Formula	Symmetry	Functional	Intrinsic Seebeck coefficient at 300 K with DOS scattering [μV K⁻¹]	Intrinsic Seebeck coefficient at 600 K with DOS scattering [μV K⁻¹]	Intrinsic Seebeck coefficient at 900 K with DOS scattering [μV K⁻¹]
Lu2Ta2O7 (lutetium tantalum oxide)	Fd-3m, no. 227	HSE06 + SOC	87	109	98